First-principles data

YNb2Pd9 [I4/mmm] | r2SCAN meta-GGA | average interband ε₂ between 800 and 2500 nm 25
cubic CoIrCuSi [F-43m] | r2SCAN meta-GGA | Co 3d projected DOS at the Fermi level (states/eV per Co atom) 0.38 | Ir 5d projected DOS at the Fermi level (states/eV per Ir atom) 0.25 | Cu 3d projected DOS at the Fermi level (states/eV per Cu atom) 0.14 | Si 3p projected DOS at the Fermi level (states/eV per Si atom) 0.13
tetragonal Li2SrGeSe4 [I-42m] | r2SCAN meta-GGA | energy separation ΔE to the next valence band 0.39 eV
tetragonal TiCrAg [P4/nmm] | r2SCAN meta-GGA | electric field gradient V_zz at Ti 0.41 ×10²¹ V/m² | asymmetry parameter η of the Ti EFG tensor 0.00 | size of the Ti NMR quadrupolar coupling C_Q 2.45 MHz | highest NQR transition frequency for Ti 0.525 MHz | electric field gradient V_zz at Cr 0.54 ×10²¹ V/m² | asymmetry parameter η of the Cr EFG tensor 0.00
hexagonal Ca2CuBe2P3 [P63/mmc] | r2SCAN meta-GGA | average QTAIM atomic volume of Ca 13.0 Å^3 | average QTAIM atomic volume of Cu 15.2 Å^3 | average QTAIM atomic volume of Be 2.7 Å^3 | average QTAIM atomic volume of P 30.0 Å^3
trigonal MgMnSnF6 [P312] | HSE06 hybrid DFT | calculated E_g 4.51 eV
CaLa2As2 [P4/mbm] | r2SCAN+rVV10 | average interband ε₂ between 800 and 2500 nm 13
tetragonal CuGeP2 [I-42d] | r2SCAN meta-GGA | electric field gradient V_zz at Cu 0.49 ×10²¹ V/m² | asymmetry parameter η of the Cu EFG tensor 0.00 | size of the Cu NMR quadrupolar coupling C_Q 2.61 MHz | highest NQR transition frequency for Cu 1.30 MHz | electric field gradient V_zz at Ge 0.20 ×10²¹ V/m² | asymmetry parameter η of the Ge EFG tensor 0.00